DFT results

With r2SCAN meta-GGA, we obtain for Y<sub>4</sub>InSe<sub>2</sub>S [I4/mmm] a formation energy of -1.74 eV/atom.